First-principles data

tetragonal Al2Ru (P4/mmm, tetragonal), substitutional Ge on the Al site (Ge_Al), substitution level 1/16 | DFT-PBEsol | substitution energy 0.5 eV
MgH2O2, substitutional Cd on the Mg site (Cd_Mg) in a sheet, substitution level 1/7 | WC (remark: doubtful: it includes the strain energy of another functional's geometry) | substitution energy 3.8 eV